Simulation summary

Ti2CuN (P63/mmc, No. 194) | r2SCAN | density 5.80 g/cm³ | energy above competing phases 111 meV/atom | cohesive energy 5.49 eV/atom | states at Fermi level 0.42 per eV per atom
Th5In3 (I4/mcm) | r2SCAN | energy of formation -0.27 eV per atom